SrTiF5 (space group C2/c) / r²SCAN / formation energy: -3.91 eV per atom
AuTiSi2 (space group P4/mmm) / HSE / formation energy: -0.19 eV per atom
GaAgPdBa (space group R3m) / r²SCAN+SOC / formation energy: -0.49 eV per atom
Bi2Ga2In3 (space group C2/m) / DFT-LDA / formation energy: 0.06 eV per atom
Si4CGe3 (space group P-4m2) / rev-vdW-DF2 / formation energy: 0.25 eV per atom
Al3GaPAs3 (space group R3m) / SevenNet-l3i5 (machine-learned potential) / formation energy: -0.49 eV per atom
RuSc2Mg3 (space group P4/mmm) / r²SCAN+SOC / formation energy: -0.30 eV per atom
Ca2C4N4SeS3 (space group P1) / MACE-MPA-0+D3(BJ) (machine-learned potential) / formation energy: -0.51 eV per atom
Al2CuPt (space group I4/mmm) / GGA-PBEsol / formation energy: -0.65 eV per atom
Al3CuNiPt (space group P4mm) / MACE-MPA-0 (machine-learned potential) / formation energy: -0.60 eV per atom
RuMgO4F (space group C2/m) / SevenNet-l3i5 (machine-learned potential) / formation energy: -1.53 eV per atom
ZnK2Cs2Sb2 (space group R-3m) / SOGGA / formation energy: -0.35 eV per atom
IrW7 (space group C2/m) / HSE / formation energy: 0.09 eV per atom
HfSc2CaO6 (space group R-3) / GGA-PBEsol / formation energy: -3.46 eV per atom
LaLuAg2Cu2Zn6 (space group Imm2) / PET-MAD-S 1.6 (machine-learned potential) / formation energy: -0.28 eV per atom
Al2NiRuTi2 (space group P-6m2) / RPA@r²SCAN / formation energy: -0.48 eV per atom
CuMg2Si2 (space group P4/mbm) / mBEEF / formation energy: -0.01 eV per atom
W2SiGe (space group Cmmm) / HSE (remark: doubtful: it includes the strain energy of another functional's geometry) / formation energy: 0.41 eV per atom
AuIn2 (space group Fm-3m) / PET-OMAD-S (machine-learned potential) / formation energy: -0.24 eV per atom [experiment: formation enthalpy = -18 kcal/mol, or -0.26 eV/atom (298.15 K)]
Cu3InS2 (space group C2/m) / DFT-LDA (remark: doubtful: it includes the strain energy of another functional's geometry) / formation energy: -0.19 eV per atom
Cu2RhMg (space group I4/mmm) / SG4 / formation energy: -0.09 eV per atom
Al3CoY2 (space group Cm) / N12 / formation energy: -0.49 eV per atom
HfAl2MgO6 (space group R3) / HSE (remark: doubtful: it includes the strain energy of another functional's geometry) / formation energy: -3.16 eV per atom
HfP2 (space group P4/nmm) / HSE / formation energy: -0.99 eV per atom